Calculated properties

An O atom (bonded to 1 In and 2 Zn; 3.16 Å from the defect) at an O vacancy holding one H (charge -1; as H on metal; the missing O was bonded to 1 In and 3 Zn; nearest metals Zn at 1.7 Å, Zn at 1.9 Å, Zn at 2.6 Å, In at 3.1 Å and Ga at 3.3 Å) in InGaZnO$_{4}$ (amorphous) was studied in r2SCAN meta-GGA (remark: not checked against measurements; a learned potential made the glass; metals trap two of the electrons, and in HSE06 such forms are almost never as stable as charge +1; without the cell's charged background, about 0.2 eV higher per unit of positive charge; with the core hole its sign may differ), where its initial-state O 1s binding-energy shift (relative to its element's mean in the defect-free film) equals -0.71 eV and its initial-state O 1s binding-energy shift (relative to the same atom without the defect) equals -0.02 eV.
Within r2SCAN meta-GGA, an O atom (bonded to 1 In and 3 Zn; 3.81 Å from the defect) at an O vacancy (charge 0; the missing O was bonded to 1 In, 1 Ga and 2 Zn; nearest metals Ga at 1.7 Å, Zn at 1.8 Å, Zn at 1.9 Å, In at 2.6 Å and Ga at 3.3 Å) in amorphous In-Ga-Zn oxide (In:Ga:Zn = 3:1:2) (remark: not checked against measurements; a learned potential made the glass; with the core hole its sign may differ) is found to have an initial-state O 1s binding-energy shift (relative to its element's mean in the defect-free film) of 0.01 eV and an initial-state O 1s binding-energy shift (relative to the same atom without the defect) of -0.01 eV.